{"formula": "amorphous form of InGaZnO4", "case": "O atom (bonded to 2 In and 1 Ga; 2.88 Å from the defect) at an O vacancy holding one H (charge +1; as H on metal; the missing O was bonded to 1 In and 3 Zn; nearest metals Zn at 1.8 Å, Zn at 2.0 Å, In at 2.2 Å, Zn at 2.6 Å and Ga at 3.3 Å)", "xc": "r2SCAN meta-GGA", "remark": "such values missed their lab check; a learned potential made the glass", "¹⁷O quadrupolar coupling constant C_Q [MHz]": 4.79, "quadrupole asymmetry parameter η": 0.65}